Calculations on F6 In1 Sb1 in R3̄ with DFT (r2SCAN) (remark: doubtful) yield a hole mass (harmonic mean over directions) of 1.715 m_e.